Calculated properties

HSE06 gives a neutral O-site vacancy (next to 1 H) in H2CuFe2As2O10 (P-1) (34-atom cell) (remark: not the ground state; doubtful) a calculated largest gap near EF of 3.092 eV, a calculated highest occupied to lowest unoccupied eigenvalue gap of 3.092 eV, a M_tot per cell of 18 μB and a largest single-site spin moment (m_max) of 4.266 μB.